Calculations on a C atom (in C3H11HfO6Ti; bonded to 3 H and O; one of 3 alike) of the adsorbed product of the step Hf-O-H* + Ti(OMe)4 → Hf-O-Ti(OMe)3* + MeOH (earlier: HfCl4 binds at O-H and loses Cl as HCl, then H2O replaces the grafted group's Cl with OH, releasing HCl (three times)) on α-cristobalite SiO2(101) with 4.9 single silanols per nm² (coverage 0.61 per nm²) with PBEsol ΔSCF on r²SCAN+rVV10 geometries (remark: its lab check passed, but had no case like this; the product may have lower forms) yield a core-level C 1s binding energy (from the vacuum level of the adsorbate-free surface, calibrated to one measured line) of 292.49 eV.